Simulation summary

Task: estimate the r2SCAN+U result for Na3LiNiRuO6 [C2].
Answer: net spin moment 0.00 μB/atom

Task: estimate the r2SCAN result for In$_{2}$PTi$_{6}$ [P$\bar{6}$2m].
Answer: net spin moment 0.00 μB/atom

Task: estimate the r2SCAN result for Ca2MnNi4Ge3 [P-4m2].
Answer: net spin moment 0.00 μB/atom

Q: What does r2SCAN give for FeHf$_{3}$Ru$_{2}$ [P4/mmm]?
A: The net spin moment is 0.00 μB/atom.

Q: What does r2SCAN+U give for TlU(PO4)2 [P-3m1]?
A: The net spin moment is 0.08 μB/atom.

Q: What does r2SCAN give for InSe$_{2}$Ti [R$\bar{3}$m]?
A: The net spin moment is 0.05 μB/atom.

Q: What does r2SCAN give for Cr$_{2}$GeMo [P4$_{2}$/mmc]?
A: The net spin moment is 0.00 μB/atom.

Task: estimate the r2SCAN result for S$_{4}$Y$_{5}$ [R$\bar{3}$m].
Answer: net spin moment 0.09 μB/atom

Task: estimate the r2SCAN result for C$_{3}$Cr$_{4}$Cu$_{3}$Sc$_{2}$ [C2/c].
Answer: net spin moment 0.00 μB/atom

Task: estimate the r2SCAN result for Eu2NiRhIn4 [Amm2].
Answer: net spin moment 1.76 μB/atom

Q: What does r2SCAN give for Pd14PtAg [Amm2]?
A: The net spin moment is 0.36 μB/atom.

Q: What does r2SCAN give for CoMnZn [I4mm]?
A: The net spin moment is 1.59 μB/atom.

Q: What does r2SCAN+rVV10 give for BiCrSe$_{3}$ [P2$_{1}$/m]?
A: The net spin moment is 0.60 μB/atom.

Q: What does r2SCAN+rVV10 give for PaS$_{6}$Tl$_{2}$Y$_{2}$ [C2/m]?
A: The net spin moment is 0.09 μB/atom.